Calculated properties

Compound, Space group, Method, Valence-band Nv*K* at the HSE06 level, HSE06 hole effective mass along the lightest direction [m_0], Largest principal hole effective mass (HSE06) [m_0], Minimum vertical separation between the two highest valence bands near the VBM (HSE06) [eV], Assured hole complexity factor calculated with the HSE06 hybrid functional, "Assured m*_DOS,h (HSE06) [m_0]"
AgInSeS, "I212121, No. 24", HSE06, 1.1, 0.47, 0.93, 0.06, 1.1, 0.76